DFT results

With r2SCAN, we obtain for Co3RuIr4 [P4/mmm] a magnetic polarization J of 0.25 T and a spin polarization ratio at the Fermi level of -13 %.

Calculations on the Sc-Co-Au compound Sc4Co3Au [#123] with r2SCAN yield a magnetic polarization J of 0.18 T and a spin polarization ratio at the Fermi level of 48 %.